Simulation summary

According to r²SCAN+rVV10, CoNbTe2 [No. 14] has a log moment slope with log volume of 1.31 and a hydrostatic bulk modulus of 35.0 GPa. At the r²SCAN+rVV10 level, CsKTl2Cl4 [No. 10] shows a volume of 34.2 Å³/atom. According to DFT-r2SCAN, YAu4Zn2Al [No. 166] has a nearest neighbours (Au–Zn) of 2.61 Å, a nearest neighbours (Au–Al) of 2.67 Å and a nearest neighbours (Y–Au) of 3.02 Å. According to DFT-r2SCAN, Ti6GaSb [No. 200] has a volume of 17.0 Å³/atom. At the r²SCAN+U shifted to the HSE06 gap level, BaSrNiWO6 [No. 216] shows an onset of direct absorption at 10 per μm of 4.83 eV, a direct absorption at 589 nm of 0.00 per μm and an efficiency of an ideal solar cell 0.5 μm thick by direct absorption of 0.0 %. According to r²SCAN+U, Ni2PtNpO8 [No. 65] has a computed whole band gap of the insulating spin of 0.71 eV. At the r²SCAN+U level, KCeIn2Br6 [R3] shows a net moment of 0.10 μB/atom. At the DFT-r2SCAN level, SrGa2Si2O8 [C2/c] shows a nearest neighbours (Si–O) of 1.61 Å, a nearest neighbours (Ga–O) of 1.80 Å and a nearest neighbours (Sr–O) of 2.44 Å.